Calculated properties

Re2P (space group Pnma), DFT-r2SCAN optimised structure, b_0 < a_0 < c_0 | r²SCAN + Boltzmann transport with a constant relaxation time (remark: this method missed its lab check on Hall coefficients for a constant mean free path) | ordinary R_H (B ∥ a, B → 0, 295 K): -2.35 ×10⁻¹⁰ m³/C | initial slope dρ_H/dB of the ordinary Hall resistivity for B ∥ b at 295 K (negative if electron-like): -2.82 ×10⁻¹⁰ m³/C | normal Hall coefficient at 295 K in a weak magnetic field parallel to c (negative for n-type conduction): 0.520 ×10⁻¹⁰ m³/C | orientation-averaged normal Hall coefficient at 295 K (low field, negative for n-type conduction): -1.55 ×10⁻¹⁰ m³/C
antiperovskite Sc3InN (space group Pm-3m), r2SCAN structure | PBEsol + Boltzmann transport with a constant relaxation time (remark: the same calculation in r2SCAN missed its lab check on Hall coefficients for a constant mean free path) | initial slope dρ_H/dB of the ordinary Hall resistivity at 295 K (negative if electron-like): -4.11 ×10⁻¹⁰ m³/C
BaRu2Ge2 (space group Fddd), r2SCAN-relaxed structure, a < b < c | r²SCAN + spin-orbit coupling + Boltzmann transport with a constant relaxation time (remark: the same calculation in r2SCAN missed its lab check on Hall coefficients for a constant mean free path; the mean Hall coefficient's sign depends on the scattering that is assumed; so anisotropic that a polycrystal's value can lie far from the mean) | ordinary R_H (B ∥ a, B → 0, 295 K): 14.5 ×10⁻¹⁰ m³/C | initial slope dρ_H/dB of the ordinary Hall resistivity for B ∥ b at 295 K (negative if electron-like): -7.03 ×10⁻¹⁰ m³/C | normal Hall coefficient at 295 K in a weak magnetic field parallel to c (negative for n-type conduction): -29.5 ×10⁻¹⁰ m³/C | orientation-averaged normal Hall coefficient at 295 K (low field, negative for n-type conduction): -7.36 ×10⁻¹⁰ m³/C
SrMg2Pd (space group Cmcm), after r2SCAN structural relaxation, unit cell with a < c < b | r²SCAN + spin-orbit coupling + Boltzmann transport with a constant mean free path (remark: the same calculation in r2SCAN missed its lab check; a component's sign depends on the scattering that is assumed; so anisotropic that a polycrystal's value can lie far from the mean) | ordinary R_H (B ∥ a, B → 0, 295 K): -1.02 ×10⁻¹⁰ m³/C | initial slope dρ_H/dB of the ordinary Hall resistivity for B ∥ b at 295 K (negative if electron-like): -2.99 ×10⁻¹⁰ m³/C | normal Hall coefficient at 295 K in a weak magnetic field parallel to c (negative for n-type conduction): 0.170 ×10⁻¹⁰ m³/C | orientation-averaged normal Hall coefficient at 295 K (low field, negative for n-type conduction): -1.28 ×10⁻¹⁰ m³/C
Lu3Ir2Ge3 (space group Cmcm), r2SCAN-relaxed structure, a < b < c | PBEsol + Boltzmann transport with a constant relaxation time (remark: the same calculation in r2SCAN missed its lab check on Hall coefficients for a constant mean free path; the mean Hall coefficient's sign depends on the scattering that is assumed; so anisotropic that a polycrystal's value can lie far from the mean) | ordinary R_H (B ∥ a, B → 0, 295 K): -5.59 ×10⁻¹⁰ m³/C | initial slope dρ_H/dB of the ordinary Hall resistivity for B ∥ b at 295 K (negative if electron-like): 2.28 ×10⁻¹⁰ m³/C | normal Hall coefficient at 295 K in a weak magnetic field parallel to c (negative for n-type conduction): 6.20 ×10⁻¹⁰ m³/C | orientation-averaged normal Hall coefficient at 295 K (low field, negative for n-type conduction): 0.965 ×10⁻¹⁰ m³/C
SrAuSi3 (space group I4mm), r²SCAN geometry | PBEsol + Boltzmann transport with a constant mean free path (remark: the same calculation in r2SCAN missed its lab check; so anisotropic that a polycrystal's value can lie far from the mean) | ordinary R_H (B ∥ a, B → 0, 295 K): 6.84 ×10⁻¹⁰ m³/C | normal Hall coefficient at 295 K in a weak magnetic field parallel to c (negative for n-type conduction): 6.66 ×10⁻¹⁰ m³/C | orientation-averaged normal Hall coefficient at 295 K (low field, negative for n-type conduction): 6.78 ×10⁻¹⁰ m³/C
IrIn2 (space group Fddd), r2SCAN-relaxed structure, a < b < c | r²SCAN + spin-orbit coupling + Boltzmann transport with a constant mean free path (remark: the same calculation in r2SCAN missed its lab check) | ordinary R_H (B ∥ a, B → 0, 295 K): -0.427 ×10⁻¹⁰ m³/C | initial slope dρ_H/dB of the ordinary Hall resistivity for B ∥ b at 295 K (negative if electron-like): 2.98 ×10⁻¹⁰ m³/C | normal Hall coefficient at 295 K in a weak magnetic field parallel to c (negative for n-type conduction): 0.590 ×10⁻¹⁰ m³/C | orientation-averaged normal Hall coefficient at 295 K (low field, negative for n-type conduction): 1.05 ×10⁻¹⁰ m³/C
β-MoB (space group Cmcm), lattice parameters ordered b > a > c | RPBE + Boltzmann transport with electron-phonon scattering (remark: the same calculation in r2SCAN missed its lab check on Hall coefficients for a constant mean free path) | ordinary R_H (B ∥ a, B → 0, 295 K): -0.734 ×10⁻¹⁰ m³/C | initial slope dρ_H/dB of the ordinary Hall resistivity for B ∥ b at 295 K (negative if electron-like): -0.800 ×10⁻¹⁰ m³/C | normal Hall coefficient at 295 K in a weak magnetic field parallel to c (negative for n-type conduction): -1.90 ×10⁻¹⁰ m³/C | orientation-averaged normal Hall coefficient at 295 K (low field, negative for n-type conduction): -1.15 ×10⁻¹⁰ m³/C | 295 K Hall mobility calculated from directional means (phonon scattering only): 8.2 cm²/(V s)